DFT results

Mo$_{4}$S$_{6}$SeTe (Pm), shear strain of +0.75% between the [010] and [001] directions; PBE+D3(BJ); calculated band gap: 0.52 eV